At the DFT (PBE) level, a P dopant on a Ge site (PGe) (site 8 of 8) in triclinic ordered Sn0.0625Si0.4375Ge0.5 [P1] (substituted fraction x = 1/16) (remark: doubtful) shows a substitution energy of 0.28 eV.
At the DFT (PBEsol) level, a (110)-oriented cubic FeW3 surface [Fm-3m] (8.7 Å thick) shows an average nearest-neighbor distance ⟨d_NN⟩ of 2.591 Å, a separation of the film's two opposite outermost atomic planes of 6.480 Å and a shortest interatomic distance of 2.540 Å.
At the DFT (PBEsol) level, a (010)-oriented orthorhombic BCoNi surface [Ima2] (7.4 Å thick) shows a work function φ of 4.43 eV.
According to PET-OMat-S (machine-learned potential), a (001)-oriented B20 RuSi surface (4.7 Å thick) has a surface energy per unit area of 2.03 J m-2.